1. TbRh2Si2 (I4/mmm): PBE crystallographic density D_x 8.46 g/cm³, decomposition energy (negative if stable) -89 meV per atom, DOS at the Fermi level 0.47 per eV per atom
2. InCuY (P-62m): PBE crystallographic density D_x 6.94 g/cm³, decomposition energy (negative if stable) -34 meV per atom, cohesive energy per atom 3.78 eV per atom, DOS at the Fermi level 0.416 per eV per atom
3. SnBa2 (Pnma): PBE crystallographic density D_x 4.88 g/cm³, decomposition energy (negative if stable) -58 meV per atom, cohesive energy per atom 2.94 eV per atom, DOS at the Fermi level 0.01 per eV per atom
4. ZnCu6Ni (P4/mmm): r2SCAN crystallographic density D_x 9.13 g/cm³, decomposition energy (negative if stable) 12 meV per atom, cohesive energy per atom 3.74 eV per atom, DOS at the Fermi level 0.28 per eV per atom
5. Ru2CaSiAs (P4/nmm): r2SCAN+rVV10 crystallographic density D_x 6.67 g/cm³, decomposition energy (negative if stable) 25 meV per atom, cohesive energy per atom 5.47 eV per atom, DOS at the Fermi level 0.49 per eV per atom
6. Ba2La3Cu4O11 (I4mm): r2SCAN crystallographic density D_x 6.65 g/cm³, decomposition energy (negative if stable) 33 meV per atom, cohesive energy per atom 5.43 eV per atom, DOS at the Fermi level 0.29 per eV per atom
7. AlTaO4 (P2/c): PBE crystallographic density D_x 7.29 g/cm³, cohesive energy per atom 6.91 eV per atom; vs experimental value: AlTaO4 (alumotantite, Pbcn): density = 7.47 g/cm³
8. Cu2FeMnP2 (P4_222): r2SCAN crystallographic density D_x 5.99 g/cm³, cohesive energy per atom 3.99 eV per atom, DOS at the Fermi level 0.17 per eV per atom
9. Ir15Mo4P (R-3m): r2SCAN crystallographic density D_x 19.14 g/cm³, decomposition energy (negative if stable) 149 meV per atom, cohesive energy per atom 6.85 eV per atom, DOS at the Fermi level 0.61 per eV per atom
10. GaEuLiS3 (Cmcm): r2SCAN crystallographic density D_x 4.40 g/cm³, decomposition energy (negative if stable) 119 meV per atom, cohesive energy per atom 4.07 eV per atom, DOS at the Fermi level 0.18 per eV per atom
11. CuYK2Sb2 (P-4m2): r2SCAN crystallographic density D_x 4.11 g/cm³, cohesive energy per atom 3.16 eV per atom
12. orthorhombic Bi2SiO5 (Cmc2_1): r2SCAN+rVV10 crystallographic density D_x 7.97 g/cm³, decomposition energy (negative if stable) 2 meV per atom, cohesive energy per atom 5.07 eV per atom